{"formula": "intermetallic SrNi₂Zn", "sg": "R3m, no. 160", "xc": "r2SCAN", "hyperbolic window width [eV]": 0.11, "average interband dielectric loss factor ε″ over the 800–2500 nm band": 17}
{"formula": "intermetallic YbNiGa₂", "sg": "Cmcm, no. 63", "xc": "r2SCAN", "hyperbolic window width [eV]": 0.00, "average interband dielectric loss factor ε″ over the 800–2500 nm band": 39}
{"formula": "CsCr3F9", "sg": "P6/mmm", "xc": "r²SCAN+U", "hyperbolic window width [eV]": 1.85, "average interband dielectric loss factor ε″ over the 800–2500 nm band": 1.2}
{"formula": "intermetallic LaMg₆Zn₂", "sg": "P4/mmm, no. 123", "xc": "r2SCAN", "hyperbolic window width [eV]": 0.00, "average interband dielectric loss factor ε″ over the 800–2500 nm band": 44}
{"formula": "Zr6CoAu2", "sg": "P-62m", "xc": "r2SCAN", "hyperbolic window width [eV]": 0.00, "average interband dielectric loss factor ε″ over the 800–2500 nm band": 49}
{"formula": "intermetallic Mg₈Pd", "sg": "I4/mmm, no. 139", "xc": "r2SCAN", "hyperbolic window width [eV]": 0.00, "average interband dielectric loss factor ε″ over the 800–2500 nm band": 54}
{"formula": "YPtZn3", "sg": "P21/m", "xc": "r2SCAN", "hyperbolic window width [eV]": 0.00, "average interband dielectric loss factor ε″ over the 800–2500 nm band": 44}
{"formula": "rubidium yttrium zirconium sulfide Rb₃Y₂ZrS₆", "sg": "C2/m, no. 12", "xc": "r²SCAN+rVV10", "hyperbolic window width [eV]": 0.34, "average interband dielectric loss factor ε″ over the 800–2500 nm band": 0.15}
{"formula": "DyPt2Ge2", "sg": "P4/nmm", "xc": "r2SCAN", "hyperbolic window width [eV]": 0.00, "average interband dielectric loss factor ε″ over the 800–2500 nm band": 28}
{"formula": "intermetallic UPd₂Al₃", "sg": "P6/mmm, no. 191", "xc": "r2SCAN", "hyperbolic window width [eV]": 0.00, "average interband dielectric loss factor ε″ over the 800–2500 nm band": 39}
{"formula": "intermetallic Sc₂Ag₂Al", "sg": "Cmmm, no. 65", "xc": "r2SCAN", "hyperbolic window width [eV]": 0.00, "average interband dielectric loss factor ε″ over the 800–2500 nm band": 43}
{"formula": "LaInSn2", "sg": "P4/mmm", "xc": "r2SCAN", "hyperbolic window width [eV]": 0.00, "average interband dielectric loss factor ε″ over the 800–2500 nm band": 56}